Calculated properties

1. Sn3Ag7Pd5Sb in Pm, Zn(Ag) center (site 6 of 7), sublattice concentration 1/14: SOGGA (remark: doubtful: it includes the strain energy of another functional's geometry) energy of substitution -0.25 eV
2. Mo2SeTe3 in Cm: HSE06 calculated bandgap 1.18 eV
3. B2 FeCo in Pm-3m, Sb(Fe) center, sublattice concentration 1/16: PBEsol lattice parameter along the a axis 2.820 angstrom, mean distance between the dopant and its 8 nearest neighbours 2.516 angstrom, volume change per atom 2.014 %
4. PtIr8 in I4/mmm, (101) slab, film thickness 10.4 Å: r2SCAN average distance from each atom to its closest neighbor 2.612 angstrom, vertical distance between the film's topmost and bottommost nuclei 8.932 angstrom, shortest interatomic distance d_min 2.569 angstrom
5. CdCu2SiS2Se2 in C2, Sb(Cd) center, sublattice concentration 1/4: PBEsol (remark: doubtful) energy of substitution 2.14 eV
6. Sr2MoWO8 in I-4m2: PBEsol (remark: doubtful) harmonic mean of the directional hole effective masses 7.976 m_0
7. In3B3P5As in P3m1, Ga(B) center (next to 3 As and 1 P), sublattice concentration 1/9: r2SCAN+SOC DOS near EF (about ±0.4 eV) 0.069 states/eV per atom
8. TaGeSb, thin film exposing the (100) face, ca. 7 Å thick, in the ordered crystal's own setting, outermost Ta sites occupied by Nb: PBEsol+DMFT largest long-lived d-shell local moment in the paramagnetic state 0.397 Bohr magnetons, maximum short-time (τ = 0) d-shell moment 1.826 Bohr magnetons, quasiparticle mass enhancement 1/Z 1.175
9. BaMo3Se3 in P63/m, (10-10) surface, 7.7 Å film: r2SCAN+D3(BJ)-ATM DOS near EF (about ±0.2 eV) 0.309 states/eV per atom
10. In3Ag2Au3 in P63/mcm, (10-11) slab, film thickness 11.0 Å: SOGGA calculated bandgap 0.00 eV
11. RbNa2NiO2 in I4/mmm, (100) surface, 6.9 Å film: HSE06 net spin moment 0.17 μ_B/atom
12. KSrRhH6 in F-43m, (110) surface, 5.4 Å film: PET-OMat-S (machine-learned potential) surface energy 0.29 J/m2
13. InRh3Mg3 in R-3m, Ir(Rh) center, sublattice concentration 1/12: PBEsol energy of substitution 0.47 eV
14. InRh2Pu2 in P4/mbm: LDA enthalpy of formation -0.54 eV/atom
15. FeRuTiGe in F-43m, neutral V(Ge) center, supercell of 32 atoms: r2SCAN (remark: doubtful) average outward movement of the atoms coordinating the defect site -0.053 angstrom, maximum host-atom displacement 0.071 angstrom
16. In12La3Ca in P4/mmm, neutral In(i) center, supercell of 32 atoms: PBEsol DOS near EF (about ±0.4 eV) 0.479 states/eV per atom